crystal  space group  system  theory  remark  result
NaBaHfBiO6  #216  -0.75% uniaxial deformation along [110]  r²SCAN  -  E(ε) − E(0) 0.530 meV/atom; applied uniaxial stress (σ > 0 for tension) -1.635 GPa
Zr2TiPdSi4  Pm  -2.4% biaxial strain in the (001) plane  PET-MAD-S 1.6 (machine-learned potential)  -  E(ε) − E(0) 13.70 meV/atom; average in-plane stress (σxx + σyy)/2 (tensile > 0) -5.485 GPa
LaIr3Si2  #191  biaxial ε∥ = -1%, (0001) plane  PET-MAD-S 1.6 (machine-learned potential)  -  E(ε) − E(0) 3.443 meV/atom; average in-plane stress (σxx + σyy)/2 (tensile > 0) -3.315 GPa
Ba2PCl  R-3m  +1.5% uniaxial strain along [1-100]  PET-OMat-S (machine-learned potential)  -  E(ε) − E(0) 1.065 meV/atom; applied uniaxial stress (σ > 0 for tension) 0.645 GPa
Sn4Ge3  C2/m  +2.4% biaxial strain in the (010) plane, other dimensions held  GGA-PBE  doubtful  E(ε) − E(0) 7.648 meV/atom
CuAu-ordered In0.5Ga0.5Sb  -  (001)-plane biaxial strain: +1%, cell clamped out of plane  DFT-LDA  -  E(ε) − E(0) 1.563 meV/atom; average in-plane stress (σxx + σyy)/2 (tensile > 0) 1.096 GPa
W2MoSi6  #12  biaxial ε∥ = -0.75%, (001) plane  GGA-PBEsol  -  E(ε) − E(0) 2.617 meV/atom; average in-plane stress (σxx + σyy)/2 (tensile > 0) -4.135 GPa
Cs2SnBr2I4  #44  +1.6% uniaxial deformation along [001], cell otherwise fixed  PET-OMAD-S (machine-learned potential)  -  E(ε) − E(0) 0.522 meV/atom; applied uniaxial stress (σ > 0 for tension) 0.253 GPa
Mo2PtAg  #25  +2% uniaxial deformation along [001], cell otherwise fixed  PET-OMAD-S (machine-learned potential)  -  E(ε) − E(0) 6.764 meV/atom; applied uniaxial stress (σ > 0 for tension) 6.979 GPa
MnFePtNi  #47  biaxial ε∥ = +2%, (100) plane  MACE-MPA-0 (machine-learned potential)  not the ground state  E(ε) − E(0) 7.914 meV/atom; average in-plane stress (σxx + σyy)/2 (tensile > 0) 4.573 GPa
FeBC  P63mc  +1% biaxial strain in the (11-20) plane, other dimensions held  PET-OMat-S (machine-learned potential)  -  E(ε) − E(0) 1.996 meV/atom; average in-plane stress (σxx + σyy)/2 (tensile > 0) 4.192 GPa
Ir2PtCuAl8  C222  +2.4% uniaxial strain along [001], other dimensions held  MACE-MPA-0 (machine-learned potential)  -  E(ε) − E(0) 6.543 meV/atom; applied uniaxial stress (σ > 0 for tension) 5.400 GPa